First-principles data

Calculations on an O-vacancy defect with NH added, near the a-HfO$_{2}$/a-InGa$_{3}$Zn$_{2}$O$_{8}$ heterointerface (0.7 Å into the amorphous InGa3Zn2O8 from interface 1) with HISS (remark: one site in one model; a metastable level in HSE06; the passivant doesn't stay bonded at the defect; includes a wider rearrangement of the stack; the same calculation in HSE06 missed its lab check) yield a +4/+3 CTL referenced to the VBM of amorphous InGa$_{3}$Zn$_{2}$O$_{8}$ of 2.74 eV and a +2/+1 CTL referenced to the VBM of amorphous InGa$_{3}$Zn$_{2}$O$_{8}$ of 2.48 eV. With HSE06 hybrid DFT, we obtain for interstitial H atom in the vicinity of the a-Al$_{2}$O$_{3}$/a-InGa$_{3}$Zn$_{2}$O$_{8}$ interface (5.7 Å into the amorphous Al2O3 from interface 2, bonded to 1 O at charge +1, bonded to 2 Al at charge -1) (remark: one site in one model; one charge is only metastable; its depth differs with its charge; this method missed its lab check) a +1/-1 CTL referenced to the VBM of amorphous InGa$_{3}$Zn$_{2}$O$_{8}$ of 3.89 eV, a (+1/-1) charge transition level below the CBM of amorphous InGa$_{3}$Zn$_{2}$O$_{8}$ of -1.03 eV, a +1/-1 CTL referenced to the VBM of amorphous Al$_{2}$O$_{3}$ of 3.62 eV and a (+1/-1) charge transition level below the CBM of amorphous Al$_{2}$O$_{3}$ of 1.82 eV.